First-principles data

At the r²SCAN+rVV10 level, the band of the antisymmetric C-H stretch of CH3 bonded to N (the higher in wavenumber of 2 such; 6 modes per cell) at the reacting site after the step Ge-O-H* + Hf(NMe2)4 → Ge-O-Hf(NMe2)3* + HNMe2 (earlier: GeCl4 binds at O-H and loses Cl as HCl, then H2O replaces the grafted group's Cl with OH, releasing HCl (three times)) on SiO2(101) (α-cristobalite, 4.9 single silanols/nm²) (1.6 nm² cell) (remark: not checked against measurements; the product may have lower forms) shows an IR intensity per cell with the field normal to the surface of 21 km/mol.